First-principles data

At the DFT-PBEsol level, the Ni7As2Te(100) surface (I4/mmm, No. 139) (3.8-Å-thick slab) shows a density of states N(E) averaged over approximately EF ± 0.2 eV of 0.800 states/eV per atom.

At the r2SCAN+rVV10 level, Mn_I^× in Mn2GeI6 (P-31m, No. 162) (27-atom supercell) (remark: not the ground state) shows a total spin magnetic moment of the cell of 32 Bohr magnetons and a maximum spin magnetic moment on a single atom of 4.611 Bohr magnetons.